Calculated properties

## PdSnS in P2_13
PBEsol, with HSE06's band energies results
valence-band DOS mass m*_DOS based on HSE06 band energies: 1.50 m_0
electron mobility weighted by the density-of-states effective mass to the power 3/2: 290 cm²/(V s)